Crystal, Space group, Method, Result
Sn₃BN₃, "P6₃/m, No. 176", r²SCAN, bulk modulus 61 GPa
Cs2MoS4, Pnma, r2SCAN+rVV10, formation energy per atom -1.19 eV atom⁻¹